Formula & Case & Method & Remark & Shortest bond from adsorbate C to surface Ta [Å] & Shortest bond from adsorbate O to surface Ta [Å] & Maximum change in Mo–C bond length upon adsorption [Å] & Maximum change in C–O bond length upon adsorption [Å] \\
\hline
Mo(CO)6 adsorbed on bare cubic TaN(100), distorted & coverage 0.65 per nm², intact & r2SCAN+rVV10 & a lower magnetic state wasn't used; the thin slab distorts; the surface is metastable, as it has a lower form & 2.03 & 2.10 & 0.241 & 0.139 \\